Computed values

- the gas-phase reaction InCl2(OH) → InCl(OH) + Cl: a collision-limit estimate on ωB97M-V//PBE0-D3(BJ) (remark: not checked against measurements) log10 of an upper bound on the high-pressure rate constant in s⁻¹ at 200 °C -23.6, log10 of an upper bound on the high-pressure rate constant in s⁻¹ at 300 °C -16.6, log10 of an upper bound on the high-pressure rate constant in s⁻¹ at 400 °C -11.6
- the gas-phase reaction Ag(hfac)(NCMe) → Ag(hfac) + MeCN, NCMe: acetonitrile, hfac: hexafluoroacetylacetonato: a collision-limit estimate on ωB97M-V//PBE0-D3(BJ) (remark: not checked against measurements) log10 of an upper bound on the high-pressure rate constant in s⁻¹ at 200 °C 6.4, log10 of an upper bound on the high-pressure rate constant in s⁻¹ at 300 °C 8.2, log10 of an upper bound on the high-pressure rate constant in s⁻¹ at 400 °C 9.5
- gas-phase reaction In(SiCl3)Cl2 → InCl2 + SiCl3: a collision-limit estimate on ωB97M-V//PBE0-D3(BJ) (remark: not checked against measurements) log10 of an upper bound on the high-pressure rate constant in s⁻¹ at 200 °C -8.8, log10 of an upper bound on the high-pressure rate constant in s⁻¹ at 300 °C -3.9, log10 of an upper bound on the high-pressure rate constant in s⁻¹ at 400 °C -0.5
- gas-phase reaction SH2 → SH + H: a collision-limit estimate on ωB97M(2)//PBE0-D3(BJ) (remark: not checked against measurements) log10 of an upper bound on the high-pressure rate constant in s⁻¹ at 200 °C -25.9, log10 of an upper bound on the high-pressure rate constant in s⁻¹ at 300 °C -18.5, log10 of an upper bound on the high-pressure rate constant in s⁻¹ at 400 °C -13.3
- gas-phase reaction Cd(NEtMe)2 → Cd(NEtMe) + NEtMe: a collision-limit estimate on PBE0-D3(BJ) (remark: not checked against measurements) log10 of an upper bound on the high-pressure rate constant in s⁻¹ at 200 °C -1.9, log10 of an upper bound on the high-pressure rate constant in s⁻¹ at 300 °C 2.0, log10 of an upper bound on the high-pressure rate constant in s⁻¹ at 400 °C 4.7
- gas-phase reaction BCl2Br → BClBr + Cl: a collision-limit estimate on ωB97M-V//PBE0-D3(BJ) (remark: not checked against measurements) log10 of an upper bound on the high-pressure rate constant in s⁻¹ at 200 °C -38.0, log10 of an upper bound on the high-pressure rate constant in s⁻¹ at 300 °C -28.4, log10 of an upper bound on the high-pressure rate constant in s⁻¹ at 400 °C -21.6
- the gas-phase reaction ScCp2(iPr) → ScCp2 + iPr: a collision-limit estimate on ωB97M(2)//PBE0-D3(BJ) (remark: not checked against measurements) log10 of an upper bound on the high-pressure rate constant in s⁻¹ at 200 °C -5.5, log10 of an upper bound on the high-pressure rate constant in s⁻¹ at 300 °C -1.0, log10 of an upper bound on the high-pressure rate constant in s⁻¹ at 400 °C 2.1
- the gas-phase reaction TiCl3(Me-amd) → TiCl2(Me-amd) + Cl, Me-amd: N,N'-dimethylacetamidinato: a collision-limit estimate on ωB97M(2)//PBE0-D3(BJ) (remark: not checked against measurements) log10 of an upper bound on the high-pressure rate constant in s⁻¹ at 200 °C -20.0, log10 of an upper bound on the high-pressure rate constant in s⁻¹ at 300 °C -13.6, log10 of an upper bound on the high-pressure rate constant in s⁻¹ at 400 °C -9.1
- gas-phase reaction Fe(CO)5 → Fe(CO)4 + CO: a collision-limit estimate on ωB97M(2)//PBE0-D3(BJ) (remark: not checked against measurements; far from the other functionals; a ground state's spin is unsure) log10 of an upper bound on the high-pressure rate constant in s⁻¹ at 200 °C -8.4, log10 of an upper bound on the high-pressure rate constant in s⁻¹ at 300 °C -3.5, log10 of an upper bound on the high-pressure rate constant in s⁻¹ at 400 °C -0.1
- gas-phase reaction MoCpMe(CO)3 → MoMe(CO)3 + Cp: a collision-limit estimate on ωB97M(2)//PBE0-D3(BJ) (remark: not checked against measurements; far from the other functionals) log10 of an upper bound on the high-pressure rate constant in s⁻¹ at 200 °C -28.9, log10 of an upper bound on the high-pressure rate constant in s⁻¹ at 300 °C -20.2, log10 of an upper bound on the high-pressure rate constant in s⁻¹ at 400 °C -14.0
- the gas-phase reaction SiMe3(dmae) → SiMe3 + dmae, dmae: 2-dimethylaminoethoxo: a collision-limit estimate on ωB97M-V//PBE0-D3(BJ) (remark: not checked against measurements) log10 of an upper bound on the high-pressure rate constant in s⁻¹ at 200 °C -34.4, log10 of an upper bound on the high-pressure rate constant in s⁻¹ at 300 °C -24.9, log10 of an upper bound on the high-pressure rate constant in s⁻¹ at 400 °C -18.1
- the gas-phase reaction LaCl2(OH) → LaCl2 + OH: a collision-limit estimate on ωB97M-V//PBE0-D3(BJ) (remark: not checked against measurements) log10 of an upper bound on the high-pressure rate constant in s⁻¹ at 200 °C -43.4, log10 of an upper bound on the high-pressure rate constant in s⁻¹ at 300 °C -32.9, log10 of an upper bound on the high-pressure rate constant in s⁻¹ at 400 °C -25.5